When Cu3Cl2Br (I4/mmm) is calculated with PET-OMAD-S (machine-learned potential), the lowest optical phonon at the zone centre (negative if imaginary) is -79.32 cm⁻¹. When rhombohedral Al₂PAs (R3m) is calculated with PBEsol, the lowest optical phonon at the zone centre (negative if imaginary) is 85.23 cm⁻¹ and the mean electronic relative permittivity is 8.903. When SnSi3 (P21/m) (on the lattice of GeSi3) is calculated with CHGNet 0.3.0 (machine-learned potential), the lowest optical phonon at the zone centre (negative if imaginary) is -41.31 cm⁻¹. When monoclinic Si₃N₂P₂ (Pm) is calculated with MACE-MPA-0 (machine-learned potential), the lowest optical phonon at the zone centre (negative if imaginary) is 60.01 cm⁻¹. We ran PBE+D3(BJ) on CuAsBr4 (C2/m) (at 0.5 GPa) and found that its lowest optical phonon at the zone centre (negative if imaginary) is -39.53 cm⁻¹. When orthorhombic SnSi₃Ge₄ (Amm2) is calculated with GFN1-xTB (tight binding), the lowest optical phonon at the zone centre (negative if imaginary) is 35.11 cm⁻¹. When cubic perovskite rubidium trifluorozincate (Pm3̄m) is calculated with PET-MAD-S 1.6 (machine-learned potential), the lowest optical phonon at the zone centre (negative if imaginary) is 124.6 cm⁻¹. When hexagonal TaMoSe₄ (P6̄m2) (biaxially strained by +3% in the (0001) plane) is calculated with PBE+D3(BJ), the lowest optical phonon at the zone centre (negative if imaginary) is 29.92 cm⁻¹.